Simulation summary

Calculations on Co4Ni3 (No. 71) with vdW-DF2 yield a D(E) averaged from about 0.2 eV below to about 0.2 eV above EF of 1.063 states/eV per atom, an electron spin polarization in an energy window around EF of -71.36 % and a largest single-site spin moment (m_max) of 1.623 μ_B.
With mBEEF, we obtain for the (100) MoPtNi2 surface (No. 139) (9.3 Å slab) a D(E) averaged from about 0.2 eV below to about 0.2 eV above EF of 0.913 states/eV per atom.
Calculations on the (100) LaCuRhGe2 surface (No. 119) (6.3 Å slab) with DFT-PBEsol yield a D(E) averaged from about 0.2 eV below to about 0.2 eV above EF of 0.595 states/eV per atom.
Calculations on La3Co2Ge4 (C2/m) with DFT-HSE06 yield a D(E) averaged from about 0.2 eV below to about 0.2 eV above EF of 0.313 states/eV per atom.